Compound; Space group; Theory; Remark; Unit cell dimension c [Å]
trigonal Hf3Si2N; P-3m1; DFT (PBEsol); doubtful; 9.837